Computed values

With MS-PBEl, we obtain for In2 Lu1 O1 Sc2 Y1 (#63) (remark: doubtful: it includes the strain energy of another functional's geometry) an energy of mixing from Y2Sc2In2O and Lu2Sc2In2O in the I4/mmm structure of 2.149 meV/atom.